Q: What does PBE+D3 give for wurtzite CdS (P63mc) (+2.4% uniaxial strain along [0001], other dimensions held)?
A: The strain energy is 3.499 meV/atom and the uniaxial stress σ (positive in tension) is 2.174 GPa.